Simulation summary

We ran DFT-PBEsol on AlB2-type vanadium diboride (space group P6/mmm) and found that its lattice constant a is 2.981 Å and its lattice constant c is 2.988 Å. As measured, it has a = 2.998, c = 3.056 Å (C32, V-rich).
When a thin (001)-oriented layer of NiCu3 (~13 Å slab cut parallel to {10-10} of the hexagonal parent structure, with Ag occupying the outermost Cu sites) is calculated with HSEsol, the work function is 4.48 eV.
When a (001)-oriented surface of cubic CaSnF6 (space group Fm-3m) (4.2 Å slab) is calculated with DFT-HSE06, the mean distance to the nearest neighbour is 2.006 Å, the distance between the film's outermost nuclei is 3.820 Å and the shortest distance between two atoms is 1.910 Å.
When a Ca(In) center in rock-salt indium(II) selenide (on 1 of 16 sublattice sites) is calculated with HISS, the density of states within about 0.4 eV of the Fermi level is 0.356 states/eV per atom.
We ran DFT-HSE06 on As substituting for Si (site 1 of 2) in Hf5Si4 (space group P41212) (1 in 16) and found that its density of states within about 0.4 eV of the Fermi level is 0.391 states/eV per atom.
We ran DFT (LDA) on a 2D sheet of monoclinic TaMoReS6 (space group Cm) (2-layer-thick film) (remark: doubtful) and found that its ionization potential is 5.51 eV.
When the (100) surface of PbTe3 (space group P4/nmm) (13.4 Å film) is calculated with r2SCAN+rVV10 (remark: doubtful: it includes the strain energy of another functional's geometry), the surface energy is 0.28 J/m2.
When a (10-11)-oriented surface of trigonal CeTi2O6 (space group P-31m) (13.0 Å slab) is calculated with DFT-PBEsol, the surface energy is 0.74 J/m2.